Calculated properties

According to r²SCAN, In$_2$SnGeGa$_2$Te$_6$ (space group Amm2) has a formation energy of -0.22 eV per atom.
According to r2SCAN+rVV10, Cr$_6$Ta$_7$ (space group R$\bar{3}$m) has a formation energy of 0.08 eV per atom.
At the WC level, GeSnO4 (space group I41md) shows a formation energy of -1.58 eV per atom.
At the PBEsol level, CaNb3O8 (space group Cm) shows a formation energy of -2.80 eV per atom.
At the PET-OMAD-S (machine-learned potential) level, Cu$_4$PtIr$_3$ (space group C2/m) shows a formation energy of 0.13 eV per atom.
At the PBEsol level, La$_5$NS$_4$ (space group R$\bar{3}$m) shows a formation energy of -2.07 eV per atom.
At the PET-MAD-S 1.6 (machine-learned potential) level, BiGaSr$_4$ (space group C2/c) shows a formation energy of -0.61 eV per atom.
At the SOGGA level, Nb$_5$Te$_4$ (space group I4/m) (remark: doubtful: it includes the strain energy of another functional's geometry) shows a formation energy of -0.43 eV per atom.
According to LAK, Al4InGaP4As2 (space group Cm) (remark: doubtful: it includes the strain energy of another functional's geometry) has a formation energy of -0.62 eV per atom.
At the PBEsol level, BiLaO$_3$ (space group Pnma) shows a formation energy of -2.32 eV per atom.
According to MACE-MPA-0 (machine-learned potential), NiTi$_2$Si$_2$ (space group P4/mbm) has a formation energy of -0.75 eV per atom.
According to r2SCAN+rVV10, a 2D slab of plumboselite (Pb$_3$SeO$_5$) (space group Cmc2$_1$) (1 monolayer) has a formation energy of -1.10 eV per atom.
In the lab, AgGaSe2 (I-42d) shows a formation enthalpy of -239.4 kJ/mol (298 K, EMF). At the r²SCAN level, orthorhombic AGSe shows a formation energy of -0.54 eV per atom.
In the lab, InCl3 (C2/m) shows a formation enthalpy of -537 kJ/mol (298 K). According to PET-OMat-S+D3(BJ) (machine-learned potential), indium(III) chloride (space group C2/m) has a formation energy of -1.42 eV per atom.
At the PBEsol level, Sc$_2$GeTe (space group R3m) shows a formation energy of -1.01 eV per atom.
At the LDA level, Pb$_4$Si$_4$Ge$_5$C$_3$ (space group Imm2) (remark: doubtful: it includes the strain energy of another functional's geometry) shows a formation energy of 0.53 eV per atom.
At the r²SCAN level, Ga3Al2N3As2 (space group Cm) shows a formation energy of -0.56 eV per atom.
At the MS-B86bl level, Rb2TcBr2I4 (space group C2/m) (remark: doubtful: it includes the strain energy of another functional's geometry) shows a formation energy of -0.73 eV per atom.
According to SG4, Ti2Rh8ZnIn3Ga2 (space group I4/mmm) (remark: doubtful: it includes the strain energy of another functional's geometry) has a formation energy of -0.64 eV per atom.
At the r2SCAN+D4 level, GaInZn$_2$Sr (space group Imm2) shows a formation energy of -0.38 eV per atom.
At the HSE06 level, Sc5AlN6 (space group Cmmm) shows a formation energy of -1.93 eV per atom.
At the SCAN+rVV10 level, W4MoSi10 (space group C2/m) (remark: doubtful: it includes the strain energy of another functional's geometry) shows a formation energy of -0.33 eV per atom.
According to PET-OMat-S (machine-learned potential), Cu$_2$Co (space group P$\bar{6}$m2) has a formation energy of 0.11 eV per atom.
According to PET-OMat-S (machine-learned potential), Al$_5$Cu$_3$Co (space group I$\bar{4}$m2) has a formation energy of -0.04 eV per atom.
At the PET-OMat-S (machine-learned potential) level, Ru2Co3Cu5 (space group P-6m2) shows a formation energy of 0.10 eV per atom.
At the PBEsol level, BiSc$_4$Te$_3$ (space group Cmmm) shows a formation energy of -1.06 eV per atom.
According to PET-OMat-S (machine-learned potential), Rh$_4$Ti$_3$HfSi$_4$ (space group Pm) has a formation energy of -1.00 eV per atom.
According to HSE06, AlCuSeTe (space group I2$_1$2$_1$2$_1$) has a formation energy of -0.65 eV per atom.
According to PET-OMAD-S (machine-learned potential), Bi$_5$As$_3$Se$_{12}$ (space group Pm) (remark: doubtful: it relaxed to a cell whose proportions differ from the given one's by over 8%) has a formation energy of -0.24 eV per atom.
According to PET-OMat-S (machine-learned potential), TaSc$_2$BC (space group C2) has a formation energy of -0.41 eV per atom.
According to PBEsol, AuPtCa$_4$ (space group P4/mmm) has a formation energy of -0.62 eV per atom.
According to r²SCAN, Ga$_3$Sr$_2$ (space group Fdd2) has a formation energy of -0.47 eV per atom.